DFT results

| Crystal | Case | Method | Remark | Change in the cell's outward dipole (at the transition state, from the surface before the step) [e Å] |
|---|---|---|---|---|
| Si(100)-(2×1) fully covered by NH₂–Si–Si–H dimers, all oriented the same way within the row | etch step (*Si)2(*SiH)Si(NH2) + H2O(g) + H2O(g) → (*Si)2Si(NH2)(OH) + *SiH2 + H2O(g) (H2O breaking the Si-Si dimer bond, with a second H2O as the proton's relay), A_cell = 1.18 nm² | r2SCAN+rVV10 | the saddle may be that of another motion | 0.19 |